* TiIrCo$_{4}$ [F-43m]: PBEsol+DMFT largest lasting moment of a d shell in the paramagnet 0.654 μB, largest instantaneous moment of a d shell 1.604 μB
* Ga$_{4}$Al$_{4}$Se$_{7}$S [P3m1], neutral gallium vacancy (site 4 of 4), 48-atom cell, from the pure elements: r²SCAN+D3(BJ) formation energy 2.04 eV
* Ta$_{4}$SnC$_{2}$As [P-6m2], (11-20) face, 4.9 Å film: DFT-PBEsol calculated band gap 0.00 eV
* Pb2Sn2SeTe3 [R3m]: DFT (LDA) bulk modulus 46 GPa
* HfPd$_{2}$Au$_{6}$, (100)-oriented film, about 12 Å thick (on the ordered crystal's own axes), with Cu for the outermost Au: HSEsol calculated band gap 0.00 eV
* Pt$_{3}$Cu [P4/mmm], (110) face, 9.7 Å film: r²SCAN+SOC calculated band gap 0.00 eV
* CaLa$_{4}$Zn$_{5}$ [P4/mmm], (110) face, 10.4 Å film: PET-MAD-S 1.6 (machine-learned potential) surface energy 0.80 J/m2
* PbPdF$_{4}$ [I4/mcm]: hybrid DFT (HSE06) calculated widest gap near the Fermi level 3.045 eV, calculated gap between filled and empty levels 3.045 eV
* Ti$_{5}$Se$_{8}$ [C2/m], neutral titanium vacancy (site 2 of 3), 26-atom cell, Se-rich: DFT (r2SCAN) formation energy -0.19 eV
* CrB-type tungsten monoboride, vanadium on the tungsten site, 1 in 14: r²SCAN+SOC (remark: doubtful: it includes the strain energy of another functional's geometry) substitution energy -1.49 eV
* Mn$_{2}$Zn$_{5}$ [C2/c], (100) face, 11.7 Å film: PET-OMat-S (machine-learned potential) (remark: not the ground state) surface energy 1.02 J/m2
* Pb$_{5}$S$_{3}$Se$_{2}$ [C2/m], phosphorus on the sulfur site (site 1 of 2), 1 in 9: DFT-PBEsol substitution energy 1.79 eV
* Hf$_{3}$Te [P1], sulfur on the tellurium site, 1 in 8: DFT-PBEsol substitution energy -1.28 eV
* PtAg$_{7}$ [Fm-3m]: DFT (r2SCAN) density of states within about 0.4 eV of the Fermi level 0.231 states/eV per atom
* Ag$_{10}$AlCd [C2/m]: MACE-MPA-0 (machine-learned potential) transverse speed of sound in a polycrystal 1.549 km/s, elastic Debye temperature 198.5 K
* Zr3CoNiSi3 [Amm2]: DFT (r2SCAN) density of states within about 0.4 eV of the Fermi level 0.656 states/eV per atom
* ZnGa$_{4}$Al$_{5}$ [P-1]: DFT-PBEsol density of states within about 0.4 eV of the Fermi level 0.364 states/eV per atom
* Ca$_{2}$PtAuN [P4/mmm], neutral platinum antisite on the gold site, 30-atom cell, from the pure elements: optB86b-vdW (remark: doubtful: it includes the strain energy of another functional's geometry) formation energy 0.05 eV
* Mg$_{2}$GaBiO$_{6}$ [R3], neutral bismuth vacancy, 40-atom cell, from the pure elements: DFT (r2SCAN) formation energy 9.36 eV
* zinc-blende InAs [F-43m], Sr substituting for In, 1 in 16: N12 substitution energy 0.40 eV
* Hf$_{3}$TiSe$_{6}$Te$_{2}$ [P2/m], neutral titanium antisite on the tellurium site, 24-atom cell: HSE06+D3(BJ) (remark: doubtful: a missing or small moment may come from starting with too little spin, or none) density of states within about 0.4 eV of the Fermi level 0.363 states/eV per atom
* chalcopyrite zinc germanium phosphide, selenium on the germanium site, 25% Se: SCAN+rVV10 calculated gap between filled and empty levels 0.048 eV
* GeCu$_{2}$O$_{4}$ [C2/c], lead on the germanium site, 1 in 4: BEEF-vdW net spin moment of the cell 0.001 μB, largest spin moment on one atom 0.563 μB
* YRuSn$_{2}$ [Cmcm], (001) face, 3.7 Å film: DFT (r2SCAN) work function 4.18 eV